r²SCAN+rVV10 run on substrate-free ZrO2 film with a thickness of 6 cation layers, cut parallel to the (111) plane of the polar Pca21 crystal, polar axis c, with 1 × (OH⁻ added on the positive face and H⁺ added on the negative face), doped with 2 N for O and 1 O vacancy per 46 Å² cell, dopants in the outermost cation layer at the polarization's positive face (remark: not checked against measurements; includes a lasting rearrangement of the host; sensitive to the arrangement of H) finished: vacuum-level step change ΔΔE_vac (doped minus undoped, positive minus negative side of the polarisation) = -0.23 eV
r²SCAN+rVV10 run on substrate-free HfO2 film with a thickness of 6 cation layers, cut parallel to the (001) plane of the polar Pca21 crystal, polar axis c, 1×2 cell, with 2 × (OH⁻ added on the positive face and H⁺ added on the negative face), doped with 1 Al for Hf and 1 F for O per 52 Å² cell, dopants in the middle layers (remark: not checked against measurements; includes a rearrangement of a face; sensitive to the arrangement of H; its sign can depend on which middle layer the dopants took) finished: vacuum-level step change ΔΔE_vac (doped minus undoped, positive minus negative side of the polarisation) = -1.65 eV
r²SCAN on r²SCAN+rVV10 geometries run on free-standing (-111) slab of monoclinic (P21/c) Hf0.5Zr0.5O2 with 6 cation layers, Hf and Zr in alternate planes, with 2 H2O taken up on each face, doped with 2 N for O and 1 O vacancy per 44 Å² cell, dopants in the middle layers (remark: not checked against measurements; sensitive to the arrangement of H; its sign can depend on which middle layer the dopants took) finished: vacuum-level step of the doped film minus that of the undoped film (each as the originally higher-level face minus the other) = 0.26 eV
r²SCAN+rVV10 run on a free-standing (101) film of 6 cation layers cut from tetragonal (P42/nmc) HfO2, indexed on a 3.6 × 3.6 × 5.2 Å cell, with 2 H2O taken up on each face, doped with 2 Gd for Hf and 1 O vacancy per 45 Å² cell, dopants in the middle layers (remark: not checked against measurements; the doped film is only metastable; sensitive to the arrangement of H; its sign can depend on which middle layer the dopants took) finished: vacuum-level step of the doped film minus that of the undoped film (each as the originally higher-level face minus the other) = 0.83 eV
r²SCAN on r²SCAN+rVV10 geometries run on substrate-free Hf0.5Zr0.5O2 film with a thickness of 6 cation layers, cut parallel to the (111) plane of the polar Pca21 crystal, polar axis c, Hf and Zr in alternate planes, 1×2 cell, with 2 × (OH⁻ added on the positive face and H⁺ added on the negative face), doped with 2 La for Hf and 1 O vacancy per 91 Å² cell, dopants in the outermost cation layer at the polarization's positive face (remark: not checked against measurements; includes a lasting rearrangement of the host; sensitive to the arrangement of H) finished: vacuum-level step change ΔΔE_vac (doped minus undoped, positive minus negative side of the polarisation) = -0.44 eV